First-principles data

Nd2NiB10 (space group Pbam)
functional: r2SCAN
nearest neighbours (B–B): 1.68 Å
nearest neighbours (Ni–B): 2.10 Å
nearest neighbours (Nd–B): 2.88 Å

titanium monoboride (space group Cmcm)
functional: r2SCAN
nearest neighbours (B–B): 1.82 Å
nearest neighbours (Ti–B): 2.35 Å

Sr4CuAg3 (space group Pmm2)
functional: r2SCAN
nearest neighbours (Cu–Ag): 2.72 Å
nearest neighbours (Ag–Ag): 2.86 Å
nearest neighbours (Sr–Cu): 3.22 Å
nearest neighbours (Sr–Ag): 3.23 Å

Tl3Zn2PdF9 (space group P-3m1)
functional: r2SCAN
nearest neighbours (Zn–F): 2.04 Å
nearest neighbours (Pd–F): 2.19 Å
nearest neighbours (Tl–F): 2.94 Å

Sr3Zn11 (space group Immm)
functional: r2SCAN
nearest neighbours (Zn–Zn): 2.61 Å
nearest neighbours (Sr–Zn): 3.15 Å

K2Ce2NpS6 (space group C2/m)
functional: r2SCAN+rVV10
nearest neighbours (Np–S): 2.71 Å
nearest neighbours (Ce–S): 2.83 Å
nearest neighbours (K–S): 3.21 Å

NiTeS2 (space group R-3m)
functional: r2SCAN
nearest neighbours (Ni–S): 2.34 Å
nearest neighbours (Te–S): 2.61 Å

Y4Ni3RuSi4 (space group P-4m2)
functional: r2SCAN
nearest neighbours (Ni–Si): 2.35 Å
nearest neighbours (Ru–Si): 2.40 Å
nearest neighbours (Y–Ni): 2.89 Å
nearest neighbours (Y–Si): 2.96 Å

Sc2Co3Pt (space group P6_3/mmc)
functional: r2SCAN
nearest neighbours (Co–Co): 2.36 Å
nearest neighbours (Co–Pt): 2.61 Å
nearest neighbours (Sc–Co): 2.85 Å

Ba6PdPtIn (space group P312)
functional: r2SCAN
nearest neighbours (Ba–Pt): 3.15 Å
nearest neighbours (Ba–Pd): 3.18 Å
nearest neighbours (Ba–In): 3.56 Å

NiAl5 (space group P4/mmm)
functional: r2SCAN
nearest neighbours (Ni–Al): 2.48 Å
nearest neighbours (Al–Al): 2.79 Å

RePCl9 (space group P-1)
functional: r2SCAN+rVV10
nearest neighbours (P–Cl): 1.94 Å
nearest neighbours (Re–Cl): 2.30 Å

Ag8InAl2 (space group P-1)
functional: r2SCAN
nearest neighbours (Ag–Al): 2.57 Å
nearest neighbours (Ag–In): 2.73 Å
nearest neighbours (Ag–Ag): 2.79 Å

Na2Ni3F8 (space group C2/m)
functional: r2SCAN+U
nearest neighbours (Ni–F): 1.98 Å
nearest neighbours (Na–F): 2.24 Å

Ti3MoNi (space group Cmcm)
functional: r2SCAN
nearest neighbours (Ti–Ni): 2.62 Å
nearest neighbours (Ti–Mo): 2.63 Å

Sc4MgRh2Pd (space group R-3m)
functional: r2SCAN
nearest neighbours (Sc–Pd): 2.76 Å
nearest neighbours (Sc–Rh): 2.81 Å
nearest neighbours (Sc–Mg): 2.90 Å

Ba(C2H2O4)(C2O4)·2H2O (space group C2/c)
functional: r2SCAN+rVV10
nearest neighbours (H–O): 0.97 Å
nearest neighbours (C–O): 1.22 Å
nearest neighbours (Ba–O): 2.80 Å

ordered Sr0.5Ca0.5AgBi (space group P3m1)
functional: r2SCAN+rVV10
nearest neighbours (Ag–Bi): 2.86 Å
nearest neighbours (Ca–Ag): 3.15 Å
nearest neighbours (Sr–Ag): 3.32 Å

NiPdPtAl (space group Pmmm)
functional: r2SCAN
nearest neighbours (Ni–Pd): 2.63 Å
nearest neighbours (Pt–Al): 2.63 Å

Ti2CuAu2 (space group C2/m)
functional: r2SCAN
nearest neighbours (Cu–Au): 2.68 Å
nearest neighbours (Ti–Cu): 2.69 Å
nearest neighbours (Ti–Au): 2.71 Å

Li2Ag2Cl5 (space group Ima2)
functional: r2SCAN
nearest neighbours (Li–Cl): 2.35 Å
nearest neighbours (Ag–Cl): 2.51 Å

Mg3AgZn2 (space group Cmmm)
functional: r2SCAN
nearest neighbours (Mg–Zn): 2.82 Å
nearest neighbours (Mg–Ag): 2.84 Å

Sr3Pt7Cu2 (space group R-3m)
functional: r2SCAN
nearest neighbours (Pt–Cu): 2.58 Å
nearest neighbours (Pt–Pt): 2.73 Å
nearest neighbours (Sr–Cu): 3.16 Å
nearest neighbours (Sr–Pt): 3.17 Å

Hf3Ti2Zn (space group Cmmm)
functional: r2SCAN
nearest neighbours (Hf–Zn): 2.92 Å
nearest neighbours (Hf–Ti): 2.94 Å

Rb3Cu2Br7 (space group Ccce)
functional: r2SCAN+U+rVV10
nearest neighbours (Cu–Br): 2.39 Å
nearest neighbours (Rb–Br): 3.39 Å

Tl3GdBr6 (space group C2)
functional: r2SCAN+rVV10
nearest neighbours (Gd–Br): 2.82 Å
nearest neighbours (Tl–Br): 3.22 Å

MnCo2Pt8 (space group C2/m)
functional: r2SCAN
nearest neighbours (Co–Pt): 2.65 Å
nearest neighbours (Mn–Pt): 2.72 Å

Y4Rh2IrGa (space group P4/mmm)
functional: r2SCAN
nearest neighbours (Y–Ir): 2.96 Å
nearest neighbours (Y–Rh): 2.96 Å
nearest neighbours (Y–Ga): 3.03 Å

SrPtSnSi2 (space group I4mm)
functional: r2SCAN
nearest neighbours (Pt–Si): 2.44 Å
nearest neighbours (Pt–Sn): 2.69 Å
nearest neighbours (Sr–Sn): 3.36 Å

BaCoZnGa2 (space group P4/mmm)
functional: r2SCAN
nearest neighbours (Co–Ga): 2.32 Å
nearest neighbours (Co–Zn): 2.40 Å
nearest neighbours (Ba–Zn): 3.28 Å

Zr2IrSi2 (space group Immm)
functional: r2SCAN
nearest neighbours (Ir–Si): 2.39 Å
nearest neighbours (Zr–Si): 2.82 Å

ordered Au7Sn0.5Ge0.5 (space group Amm2)
functional: r2SCAN
nearest neighbours (Au–Ge): 2.90 Å
nearest neighbours (Au–Au): 2.91 Å
nearest neighbours (Au–Sn): 2.91 Å